First-principles data

Within DFT (PBEsol), a PdZrHfMg(110) slab in P4mm, #99 (d_slab = 13.8 Å) is found to have an electron work function of 3.9 eV.
Ru2Ni3Cu2 in R-3m was studied in DFT (PBEsol), where its incompressibility equals 225 GPa.
Within DFT (LDA), the (010) surface of ScGaAl in Pnma (8.1 Å film) (remark: doubtful: it includes the strain energy of another functional's geometry) is found to have a surface energy γ of 1.6 J/m2.
ordered Cd0.75Zn0.25Se in Pmm2, #25 was studied in hybrid DFT (HSE06), where its calculated widest gap in the density of states around E_F equals 1.597 eV and its calculated gap between the highest occupied and lowest unoccupied levels equals 1.597 eV.
Fe6SiGe2 in P-62m, #189 was studied in WC, where its density of electronic states g(E) within roughly 0.4 eV on either side of the Fermi level equals 0.735 states/eV per atom, its near-E_F spin polarization equals -59.68 % and its largest local magnetic moment (spin contribution) equals 2.254 μ_B.
hexagonal NiSrO3 in P6_3/mmc, #194 was studied in DFT (r2SCAN), where its calculated VBM–CBM gap equals 1.7 eV.
Within DFT (PBEsol), molybdenum incorporated on the aluminum sublattice in D03 AlCu3 (1 of 8 replaced) is found to have a substitution energy of 2.8 eV.
a TaB2(100) slab in I4_1/amd, #141 (d_slab = 7.9 Å) was studied in r2SCAN+rVV10, where its electron work function equals 5.1 eV. When TaB2 (P6/mmm) is measured, the work function is 4.09 eV (298 K).
LuAg5 in C2/m was studied in AM05 (remark: doubtful: it includes the strain energy of another functional's geometry), where its E_f equals -0.1 eV atom⁻¹.
Within DFT (r2SCAN), a neutral zirconium-on-titanium antisite in ordered Hf0.25Zr0.25Ti0.5N in R-3m, #166 (supercell of 32 atoms) is found to have a density of electronic states g(E) within roughly 0.4 eV on either side of the Fermi level of 0.368 states/eV per atom.
Within DFT (LDA), a Pb3MgS4(11-20) slab in R-3m, #166 (d_slab = 10.1 Å) is found to have an electron affinity χ of 4.3 eV.
a GaZnFe4(100) slab in C2/m, #12 (d_slab = 10.5 Å) was studied in DFT (r2SCAN), where its electron work function equals 3.7 eV.